| formula | case | method | remark | isotropic ¹⁷O hyperfine coupling [MHz] | principal ¹⁷O hyperfine value (smallest in size) [MHz] | principal ¹⁷O hyperfine value (middle in size) [MHz] | principal ¹⁷O hyperfine value (largest in size) [MHz] |
|---|---|---|---|---|---|---|---|
| amorphous In-Ga-Zn oxide (In:Ga:Zn = 1:3:6) | O atom (neighbours Zn at 1.91 Å (which has 4 O), Zn at 1.95 Å (4 O), Zn at 2.08 Å (5 O), In at 2.15 Å (5 O); 4.81 Å from the defect) at interstitial H (charge 0; as H on metal; nearest metals Zn at 1.7 Å, Zn at 1.7 Å, Zn at 2.6 Å, Zn at 3.3 Å and Ga at 3.4 Å) | LAK on r2SCAN geometries | a learned potential made the glass; the structure isn't a minimum in HSE06; this form is never the stable one in HSE06 | -21.1 | -4.9 | -5.1 | -53.2 |